First-principles data

r2SCAN with HSE06 band edges run on Y₃Si₅ contact on Si(001), with segregated Ti (remark: this method failed its lab check) finished: ΦBn = 0.24 eV, ΦBp = 0.88 eV